Computed values

| Formula | Space group | System | Theory | Result |
|---|---|---|---|---|
| tetragonal Ta2Pt9Ni | P4/mmm | - | r2SCAN meta-GGA | electronic density of states near the Fermi level (within about 0.4 eV) 0.496 states/eV per atom; spin polarization near the Fermi level -30.65 %; maximum site-projected spin moment 1.096 Bohr magnetons |
| K2HfF6 | P-62m | - | HSE06 hybrid DFT | me* 0.62 m₀ |
| monoclinic Ga6N5Sb | Pm | - | SOGGA | electronic density of states near the Fermi level (within about 0.4 eV) 0.121 states/eV per atom |
| Bi3SbS2Te4 | Pm | sheet, 1 layer | HSE06+D3 | theoretical band gap 1.0 eV |